At the DFT-r2SCAN level, tetragonal CaAgBi2 (P4/nmm, tetragonal) shows an elastic stiffness constant C33 of 53.08 GPa, an elastic stiffness constant C44 of 11.08 GPa, a Poisson's ratio (Voigt–Reuss–Hill average) of 0.345, an isotropic aggregate V_P of 2.762 km/s, a speed of sound (shear waves, polycrystal) of 1.342 km/s and an elastic Debye temperature θ_D of 149.0 K.

According to DFT-r2SCAN, AgNa2Cl3 (P-3m1) has an elastic stiffness constant C33 of 47.93 GPa, an elastic stiffness constant C44 of 14.81 GPa, a Poisson's ratio (Voigt–Reuss–Hill average) of 0.327, an isotropic aggregate V_P of 3.976 km/s, a speed of sound (shear waves, polycrystal) of 2.015 km/s and an elastic Debye temperature θ_D of 240.8 K.